Simulation summary

Na2RhO2F (P-3m1) by SOGGA11 -> conduction-band effective mass 2.03 m₀
ScGa2AlN4 (P2/m, monoclinic) by PBEsol -> conduction-band effective mass 0.29 m₀
K3AgZn2Se4 (Cm, monoclinic) by HSE06 -> conduction-band effective mass 0.23 m₀
MgZn3Te3Se (Amm2) by HSE06 -> conduction-band effective mass 0.14 m₀
KSrSb (P4/nmm) by WC -> conduction-band effective mass 0.21 m₀
Tl2TiBr6 (C2/m, monoclinic) by MVS -> conduction-band effective mass 2.01 m₀
LiAlS2 (P-3m1, trigonal) by r²SCAN+D3(BJ) -> conduction-band effective mass 0.43 m₀
GaAl2P2N (Imm2, orthorhombic) by WC -> conduction-band effective mass 0.22 m₀